First-principles data

- solid solution of 40 mol% MoS2 in WS2, Nb-doped at a level of 10^20.52 cm⁻³, after growth at 1100 °C with anion share 0.8: HSE06 defect energies with mass action log₁₀ of the valence-band hole concentration in cm⁻³ 20.52, log10 of the solid solubility limit in atoms/cm³ 20.65, thermodynamic supersaturation -0.0926 eV
- rhodium (Rh) (Fm-3m, No. 225), (100) facet: PBE surface formation energy 2.41 J/m2
- La3Rh3Ge2Si (Pmmn), no spin: r2SCAN+rVV10 enthalpy of formation -0.98 eV per atom
- BN: monolayer hexagonal BN with 2 B removed, structure 0c0a55: PBEsol energy difference ΔE with respect to the starting configuration -1.85 eV